K$_3$LiZn$_2$F$_9$ in P$\bar{3}$m1 | r²SCAN | formation energy: -2.7 eV per atom
Y$_3$Pd$_2$AuIn$_3$ in P$\bar{6}$2m | r²SCAN | average interband ε₂ between 800 and 2500 nm: 24
Y$_6$PS$_5$ in C2/m | r²SCAN | theoretical energy gap: 0.0 eV
V$_5$GaC$_2$ in Immm | r²SCAN | shortest V–C bond length: 2.08 angstrom | shortest V–Ga bond length: 2.65 angstrom
delta-gadolinium disilicate in Pnma | r²SCAN | shear modulus μ: 61.2 GPa | Young's modulus: 156 GPa | Poisson's ratio: 0.28 | theoretical density: 5.51 g/cm³ | bulk modulus: 115 GPa | universal anisotropy index (5G_V/G$_R$ + K$_V$/K$_R$ − 6): 0.62; vs experimental value: Gd2Si2O7 (phase not stated): density 5.34 g/cm³
Ni$_3$PtO in Pm$\bar{3}$m | r²SCAN | platinum site moment: 0.15 Bohr magnetons
Rb$_2$Ag$_2$PdCl$_6$ in C2/m | r²SCAN + spin-orbit coupling | SOC-induced valence-band spin splitting: 0.00 meV | coefficient α of the SOC-induced valence-band spin splitting: 0.00 eV Å | magnitude of the conduction-band spin splitting: 0.00 meV | conduction band spin splitting parameter α$_c$: 0.00 eV Å
Nb2NiPd in P4/mmm | r²SCAN | volume-normalised absorption cross-section of a small spherical particle in water over 400–700 nm: 14 μm²/μm³ | volume-normalised absorption cross-section of a small spherical particle in water over 700–1350 nm: 3.4 μm²/μm³
BiCrO$_4$Cl in C2/m | r²SCAN (remark: elastically unstable) | elastic tensor component C$_{11}$: 81.1 GPa | elastic tensor component C$_{12}$: 16.3 GPa | elastic tensor component C$_{13}$: 29.0 GPa | elastic tensor component C$_{22}$: 155 GPa | elastic tensor component C$_{23}$: 20.5 GPa | elastic tensor component C$_{33}$: 96.6 GPa
FrCdCl$_3$ in Pm$\bar{3}$m | r²SCAN+rVV10 | principal EFG component V$_{zz}$ at the Fr site: 0.00 ×10²¹ V/m² | principal EFG component V$_{zz}$ at the Cd site: 0.00 ×10²¹ V/m² | principal EFG component V$_{zz}$ at the Cl site: 12.9 ×10²¹ V/m² | quadrupole asymmetry parameter for chlorine: 0.00 | magnitude of C$_Q$(Cl): 25.4 MHz | Cl NQR frequency ν$_{NQR}$ (highest line): 12.7 MHz
Hg$_2$TeBr$_3$ in P2$_1$/c | r²SCAN+rVV10 | shortest Hg–Br bond length: 2.58 angstrom | shortest Hg–Te bond length: 2.69 angstrom
MoNi4Pd in F-43m | r²SCAN | MFA critical temperature T$_c$: 100 K | Weiss temperature θ$_W$: 100 K
SrYCuS$_3$ in Pnma | r²SCAN | hole effective mass along b: 0.57 m_e | hole effective mass along a: 1.6 m_e | m$_h$* (∥ c): 3.3 m_e
RbSnF$_3$ in Pmmn | HSE | theoretical energy gap: 4.5 eV
C$_{10}$H$_8$Br$_2$N$_2$Pd in C2/c | r²SCAN+rVV10 | number of electrons in occupied 2p states per N atom: 3.4 | occupied N 2p band center relative to the valence band maximum: -5.42 eV | number of electrons in occupied 1s states per H atom: 0.7 | occupied H 1s band center relative to the valence band maximum: -6.15 eV | number of electrons in occupied 4d states per Pd atom: 8.8 | occupied Pd 4d band center relative to the valence band maximum: -1.71 eV
Y$_5$Au$_4$Ga in P4/mmm | r²SCAN | formation energy: -0.9 eV per atom
PbGd$_2$F$_8$ in C2/m | r²SCAN | m$_e$* (12° from [001]): 10 m_e | electron mass parallel to the b-axis: 30 m_e
La2YIr in Pnma | r²SCAN | principal EFG component V$_{zz}$ at the La site: -6.05 ×10²¹ V/m² | quadrupole asymmetry parameter for lanthanum: 0.66 | magnitude of C$_Q$(La): 30.1 MHz | La NQR frequency ν$_{NQR}$ (highest line): 6.16 MHz | principal EFG component V$_{zz}$ at the Y site: -8.87 ×10²¹ V/m² | quadrupole asymmetry parameter for yttrium: 0.18
KNaAgF$_6$ in C2 | r²SCAN | absolute difference between majority- and minority-spin VBM energies: 0.97 eV | opposite-spin conduction band edge above the CBM: 0.33 eV
CaGaSn in P3m1, 119Sn Mössbauer spectrum | r²SCAN | isomer shift (IS) at the Sn site relative to CaSnO$_3$ or SnO$_2$: 1.91 mm/s | quadrupolar splitting for Sn: -0.07 mm/s | principal EFG component V$_{zz}$ at the Sn site: 0.82 ×10²¹ V/m² | quadrupole asymmetry parameter for tin: 0.00
La$_2$AuAl$_6$Ge$_4$ in R$\bar{3}$m | r²SCAN | shear modulus μ: 47.6 GPa | Young's modulus: 120 GPa | Poisson's ratio: 0.26 | theoretical density: 5.52 g/cm³ | bulk modulus: 83.0 GPa | universal anisotropy index (5G_V/G$_R$ + K$_V$/K$_R$ − 6): 0.35
Cs$_2$LaInBr$_6$ in P2$_1$/c | r²SCAN + spin-orbit coupling | SOC-induced valence-band spin splitting: 0.00 meV | coefficient α of the SOC-induced valence-band spin splitting: 0.00 eV Å | magnitude of the conduction-band spin splitting: 0.00 meV | conduction band spin splitting parameter α$_c$: 0.00 eV Å
LiLuIn$_2$F$_6$ in Fm$\bar{3}$m | r²SCAN | m$_e$* (DOS): 1.1 m_e | CB effective density of states at room temperature: 2.8e+19 cm^-3 | energy offset of the second conduction band from the first: 1.12 eV | effective mass of a hole (m*$_h$): 1.8 m_e | density-of-states mass m$_d$* for holes: 4.3 m_e | valence-band effective DOS at room temperature: 2.2e+20 cm^-3
CaZnAl$_3$ in I4mm | r²SCAN | elastic tensor component C$_{11}$: 125 GPa | elastic tensor component C$_{12}$: 36.6 GPa | elastic tensor component C$_{13}$: 30.3 GPa | elastic tensor component C$_{33}$: 156 GPa | elastic tensor component C$_{44}$: 60.1 GPa | elastic tensor component C$_{66}$: 46.3 GPa